Computed values

Task: estimate the G0W0 from r²SCAN (with r²SCAN's spin-orbit coupling added) result for rhombohedral LiAsF6 [R-3].
Answer: theoretical lowest direct G₀W₀ quasiparticle gap including SOC 11.37 eV and theoretical energy of the minimum direct gap above E_g in G₀W₀ with SO coupling 0.00 eV

Q: What does G0W0 from r²SCAN (with r²SCAN's spin-orbit coupling added) give for tetragonal Ag2BeSnS4 [I-4]?
A: The theoretical lowest direct G₀W₀ quasiparticle gap including SOC is 2.15 eV and the theoretical energy of the minimum direct gap above E_g in G₀W₀ with SO coupling is 0.00 eV.

Task: estimate the G0W0 from r²SCAN (with r²SCAN's spin-orbit coupling added) result for rhombohedral GeSe [R-3m].
Answer: theoretical lowest direct G₀W₀ quasiparticle gap including SOC 1.79 eV and theoretical energy of the minimum direct gap above E_g in G₀W₀ with SO coupling 0.76 eV

Task: estimate the G0W0 from r²SCAN (with r²SCAN's spin-orbit coupling added) result for orthorhombic CsRb2VSe3S [Pnma].
Answer: theoretical lowest direct G₀W₀ quasiparticle gap including SOC 2.85 eV

Task: estimate the G0W0 from r²SCAN (with r²SCAN's spin-orbit coupling added) result for monoclinic CaY2HfSe6 [C2/m].
Answer: theoretical lowest direct G₀W₀ quasiparticle gap including SOC 3.09 eV and theoretical energy of the minimum direct gap above E_g in G₀W₀ with SO coupling 0.61 eV

Task: estimate the G0W0 from r²SCAN (with r²SCAN's spin-orbit coupling added) result for Al2Te3 [P21/c].
Answer: theoretical lowest direct G₀W₀ quasiparticle gap including SOC 3.14 eV and theoretical energy of the minimum direct gap above E_g in G₀W₀ with SO coupling 0.29 eV

Q: What does G0W0 from r²SCAN (with r²SCAN's spin-orbit coupling added) give for tetragonal Cs2CaH4 [I4/mmm]?
A: The theoretical lowest direct G₀W₀ quasiparticle gap including SOC is 5.59 eV and the theoretical energy of the minimum direct gap above E_g in G₀W₀ with SO coupling is 0.03 eV.

Q: What does G0W0 from r²SCAN (with r²SCAN's spin-orbit coupling added) give for hexagonal AgIn(CO3)2 [P6_3/m]?
A: The theoretical lowest direct G₀W₀ quasiparticle gap including SOC is 5.24 eV and the theoretical energy of the minimum direct gap above E_g in G₀W₀ with SO coupling is 0.12 eV.

Task: estimate the G0W0 from r²SCAN (with r²SCAN's spin-orbit coupling added) result for RbAuO [I4/mmm].
Answer: theoretical lowest direct G₀W₀ quasiparticle gap including SOC 3.40 eV and theoretical energy of the minimum direct gap above E_g in G₀W₀ with SO coupling 0.10 eV

Q: What does G0W0 from r²SCAN (with r²SCAN's spin-orbit coupling added) give for TlAl3(BO3)4 [R32]?
A: The theoretical lowest direct G₀W₀ quasiparticle gap including SOC is 4.44 eV and the theoretical energy of the minimum direct gap above E_g in G₀W₀ with SO coupling is 0.13 eV.

Q: What does G0W0 from r²SCAN (with r²SCAN's spin-orbit coupling added) give for monoclinic Bi3SbS6 [Pm]?
A: The theoretical lowest direct G₀W₀ quasiparticle gap including SOC is 1.40 eV and the theoretical energy of the minimum direct gap above E_g in G₀W₀ with SO coupling is 0.16 eV.

Q: What does G0W0 from r²SCAN (with r²SCAN's spin-orbit coupling added) give for downeyite (SeO2)?
A: The theoretical lowest direct G₀W₀ quasiparticle gap including SOC is 6.09 eV and the theoretical energy of the minimum direct gap above E_g in G₀W₀ with SO coupling is 0.29 eV.

Task: estimate the G0W0 from r²SCAN (with r²SCAN's spin-orbit coupling added) result for monoclinic In5RhTe3O18 [C2].
Answer: theoretical lowest direct G₀W₀ quasiparticle gap including SOC 2.20 eV and theoretical energy of the minimum direct gap above E_g in G₀W₀ with SO coupling 0.08 eV

Task: estimate the G0W0 from r²SCAN (with r²SCAN's spin-orbit coupling added) result for monoclinic MgAl2GeN4 [Pc].
Answer: theoretical lowest direct G₀W₀ quasiparticle gap including SOC 5.20 eV and theoretical energy of the minimum direct gap above E_g in G₀W₀ with SO coupling 0.00 eV

Q: What does G0W0 from r²SCAN (with r²SCAN's spin-orbit coupling added) give for monoclinic ordered Sc2Te0.5S2.5 [C2/m]?
A: The theoretical lowest direct G₀W₀ quasiparticle gap including SOC is 2.09 eV and the theoretical energy of the minimum direct gap above E_g in G₀W₀ with SO coupling is 0.54 eV.

Task: estimate the G0W0 from r²SCAN (with r²SCAN's spin-orbit coupling added) result for orthorhombic GaAlO3 [Pna2_1].
Answer: theoretical lowest direct G₀W₀ quasiparticle gap including SOC 6.52 eV and theoretical energy of the minimum direct gap above E_g in G₀W₀ with SO coupling 0.00 eV

Task: estimate the G0W0 from r²SCAN (with r²SCAN's spin-orbit coupling added) result for In12Ga4BiP15 [P-4m2].
Answer: theoretical lowest direct G₀W₀ quasiparticle gap including SOC 1.06 eV and theoretical energy of the minimum direct gap above E_g in G₀W₀ with SO coupling 0.00 eV

Task: estimate the G0W0 from r²SCAN (with r²SCAN's spin-orbit coupling added) result for tetragonal CdZnSn2As4 [I-4].
Answer: theoretical lowest direct G₀W₀ quasiparticle gap including SOC 0.29 eV and theoretical energy of the minimum direct gap above E_g in G₀W₀ with SO coupling 0.00 eV

Q: What does G0W0 from r²SCAN (with r²SCAN's spin-orbit coupling added) give for Rb2SnTe5 [I4/mcm]?
A: The theoretical lowest direct G₀W₀ quasiparticle gap including SOC is 1.16 eV and the theoretical energy of the minimum direct gap above E_g in G₀W₀ with SO coupling is 0.02 eV.

Q: What does G0W0 from r²SCAN (with r²SCAN's spin-orbit coupling added) give for tetragonal Sr3WN4 [P-42_1c]?
A: The theoretical lowest direct G₀W₀ quasiparticle gap including SOC is 3.60 eV and the theoretical energy of the minimum direct gap above E_g in G₀W₀ with SO coupling is 0.12 eV.

Q: What does G0W0 from r²SCAN (with r²SCAN's spin-orbit coupling added) give for monoclinic Hg2Cd3O4(OH)Cl [C2/m]?
A: The theoretical lowest direct G₀W₀ quasiparticle gap including SOC is 2.71 eV and the theoretical energy of the minimum direct gap above E_g in G₀W₀ with SO coupling is 0.03 eV.

Q: What does G0W0 from r²SCAN give for chalcopyrite BeSiN2?
A: The theoretical lowest direct G₀W₀ quasiparticle gap including SOC is 5.72 eV and the theoretical energy of the minimum direct gap above E_g in G₀W₀ with SO coupling is 0.00 eV.

Task: estimate the G0W0 from r²SCAN (with r²SCAN's spin-orbit coupling added) result for orthorhombic Cs2Se2 [Pbam].
Answer: theoretical lowest direct G₀W₀ quasiparticle gap including SOC 3.24 eV and theoretical energy of the minimum direct gap above E_g in G₀W₀ with SO coupling 0.07 eV

Q: What does G0W0 from r²SCAN (with r²SCAN's spin-orbit coupling added) give for orthorhombic InAl2As3 [Pmn2_1]?
A: The theoretical lowest direct G₀W₀ quasiparticle gap including SOC is 1.23 eV and the theoretical energy of the minimum direct gap above E_g in G₀W₀ with SO coupling is 0.00 eV.

Task: estimate the G0W0 from r²SCAN (with r²SCAN's spin-orbit coupling added) result for trigonal Cd(OH)Cl [P-3m1].
Answer: theoretical lowest direct G₀W₀ quasiparticle gap including SOC 4.42 eV and theoretical energy of the minimum direct gap above E_g in G₀W₀ with SO coupling 0.00 eV

Q: What does G0W0 from r²SCAN (with r²SCAN's spin-orbit coupling added) give for Ge2Si [Imma]?
A: The theoretical lowest direct G₀W₀ quasiparticle gap including SOC is 1.04 eV and the theoretical energy of the minimum direct gap above E_g in G₀W₀ with SO coupling is 0.00 eV.

Task: estimate the G0W0 from r²SCAN (with r²SCAN's spin-orbit coupling added) result for CdIn4As4S [R3m].
Answer: theoretical lowest direct G₀W₀ quasiparticle gap including SOC 0.28 eV and theoretical energy of the minimum direct gap above E_g in G₀W₀ with SO coupling 0.00 eV

Task: estimate the G0W0 from r²SCAN result for monoclinic Na2CN2 [C2/m].
Answer: theoretical lowest direct G₀W₀ quasiparticle gap including SOC 6.28 eV and theoretical energy of the minimum direct gap above E_g in G₀W₀ with SO coupling 0.21 eV

Q: What does G0W0 from r²SCAN (with r²SCAN's spin-orbit coupling added) give for orthorhombic GaOF [Pmmn]?
A: The theoretical lowest direct G₀W₀ quasiparticle gap including SOC is 5.80 eV and the theoretical energy of the minimum direct gap above E_g in G₀W₀ with SO coupling is 0.00 eV.

Task: estimate the G0W0 from r²SCAN (with r²SCAN's spin-orbit coupling added) result for tetragonal BiAsO4 [I4_1/a].
Answer: theoretical lowest direct G₀W₀ quasiparticle gap including SOC 4.48 eV and theoretical energy of the minimum direct gap above E_g in G₀W₀ with SO coupling 0.11 eV

Q: What does G0W0 from r²SCAN (with r²SCAN's spin-orbit coupling added) give for monoclinic Al5O6(AsO4) [P2/m]?
A: The theoretical lowest direct G₀W₀ quasiparticle gap including SOC is 6.96 eV and the theoretical energy of the minimum direct gap above E_g in G₀W₀ with SO coupling is 0.00 eV.

Task: estimate the G0W0 from r²SCAN (with r²SCAN's spin-orbit coupling added) result for monoclinic SnIrTe [P2_1/c].
Answer: theoretical lowest direct G₀W₀ quasiparticle gap including SOC 0.80 eV and theoretical energy of the minimum direct gap above E_g in G₀W₀ with SO coupling 0.37 eV